compound, case, method, remark, "base-10 logarithm of the per-site net rate in s⁻¹ at 150 °C, assuming no competing reactions", "base-10 logarithm of the per-site net rate in s⁻¹ at 250 °C, assuming no competing reactions", "base-10 logarithm of the per-site net rate in s⁻¹ at 350 °C, assuming no competing reactions"
clean tungsten (110) surface, "reaction Mo(C6H6)2 → C12H11Mo* + H* (by C-H scission) at a full inhibitor layer of aniline (bound by aniline → C6H6N* + ½ H2; 2.0 per nm²), 1.48 nm² surface unit cell, gas-phase pressure of 10 Pa", transition-state theory on rev-vdW-DF2//r2SCAN+rVV10, not checked against measurements; a spectator ligand has slipped on or left its metal; a structure isn't fully relaxed; an unconfirmed saddle; assumes that the H is carried off; other bonds change too; with estimated vibrations, -4.6, -3.9, -3.3